First-principles data

| Formula | Space group | Case | Method | Remark | Formation enthalpy [eV] |
|---|---|---|---|---|---|
| CaPd2Ag4 | #139 | Va_Pd^{0} center, 28-atom cell, μ_i = μ_i(pure element) | r2SCAN | - | 1.52 |
| Hf2Ta2SSe7 | P3m1 | neutral Hf vacancy (site 1 of 2), 36-atom cell, from the pure elements | rev-vdW-DF2 | doubtful: it includes the strain energy of another functional's geometry | 6.49 |
| Cd4Hg2SSe5 | #146 | Va_Cd^{0} center (site 1 of 2), 24-atom cell, μ_i = μ_i(pure element) | BEEF-vdW | doubtful: it includes the strain energy of another functional's geometry | 2.86 |
| BaLa4 | #139 | Ba_La^{0} center (next to 12 La), supercell of 25 atoms, under lanthanum-rich conditions | r2SCAN | - | 0.27 |